Computed values

Crystal; Symmetry; Case; Functional; Result
spinel Mg2SiO4; -; (110) in-plane biaxial strain of +2%; PBEsol; "strain energy per atom 8.774 meV per atom; mean biaxial stress (tension positive) 7.264 GPa"
SnGe3; P3m1; uniaxial [11-20] strain of -3%, laterally clamped; MACE-MPA-0 (machine-learned potential); "strain energy per atom 7.885 meV per atom; uniaxial stress (+ tensile, − compressive) -3.300 GPa"
Sn4S5; I4/m; (110) in-plane biaxial strain of +1.2%; PET-OMAD-S (machine-learned potential); "strain energy per atom 1.869 meV per atom; mean biaxial stress (tension positive) 1.013 GPa"
MgZn5Te6; P3m1; +1.6% biaxial strain in the (10-10) plane, other dimensions held; PBEsol; "strain energy per atom 4.914 meV per atom; mean biaxial stress (tension positive) 1.651 GPa"
wurtzite CdSe; P63mc; uniaxial [11-20] strain of -2.25%, laterally clamped; optB86b-vdW; "strain energy per atom 3.222 meV per atom; uniaxial stress (+ tensile, − compressive) -1.544 GPa"
Ta4Au; Fmmm; (010) in-plane biaxial strain of -1%; PET-OMAD-S (machine-learned potential); "strain energy per atom 2.323 meV per atom; mean biaxial stress (tension positive) -2.204 GPa"
alpha-Li2O; -; uniaxial [111] strain of +3%; PET-OMat-S (machine-learned potential); "strain energy per atom 3.096 meV per atom; uniaxial stress (+ tensile, − compressive) 3.847 GPa"
SrThCl6; R-3; shear strain of +0.75% between the [11-20] and [0001] directions; MS0; "strain energy per atom 0.062 meV per atom; shear stress τ 0.082 GPa"
K2CaCdSb2; P-4m2; uniaxial [100] strain of +1.2%; r2SCAN+rVV10+SOC; "strain energy per atom 0.679 meV per atom; uniaxial stress (+ tensile, − compressive) 0.529 GPa"
1T-SiTe2; P-3m1; -1.2% biaxial strain in the (0001) plane; LDA; "strain energy per atom 3.166 meV per atom; mean biaxial stress (tension positive) -1.661 GPa"
ScAlN2; P-4m2; -1% biaxial strain in the (110) plane; PET-MAD-S 1.6+D3(BJ) (machine-learned potential); "strain energy per atom 1.298 meV per atom; mean biaxial stress (tension positive) -1.831 GPa"
hexagonal Pd2Ge; P-62m; +1% biaxial strain in the (0001) plane; SevenNet-l3i5 (machine-learned potential); "strain energy per atom 0.479 meV per atom; mean biaxial stress (tension positive) 0.469 GPa"
CsClF6; R-3m; uniaxial [11-20] strain of -2%; r2SCAN+rVV10; "strain energy per atom 0.318 meV per atom; uniaxial stress (+ tensile, − compressive) -0.327 GPa"
NaScBi2O6; R3; (0001) in-plane biaxial strain of +1.5%; MACE-MPA-0 (machine-learned potential); "strain energy per atom 3.989 meV per atom; mean biaxial stress (tension positive) 2.891 GPa"
SrLu2S2H4; I4/mmm; +1% uniaxial strain along [100], other dimensions held; r²SCAN; "strain energy per atom 0.744 meV per atom; uniaxial stress (+ tensile, − compressive) 1.611 GPa"
ScGaAl2N4; P3m1; uniaxial [0001] strain of +0.5%; PET-OMat-S (machine-learned potential); "strain energy per atom 0.205 meV per atom; uniaxial stress (+ tensile, − compressive) 1.163 GPa"